Calculated properties

1. dried amorphous SiO2, with strained, exposed Si and 1.4 free OH per nm², C atom (bonded to 3 H and C) of intact adsorbed BuSH, coverage 0.69 per nm²: HSE06 ΔSCF on r2SCAN+rVV10 geometries (remark: its lab check passed, but had no case like this; one small patch, and a learned potential made the glass; the surface is metastable, as it has a lower form) binding energy E_b of the carbon 1s level with respect to the vacuum level of the surface without adsorbates (calibrated to one measured line) 290.28 eV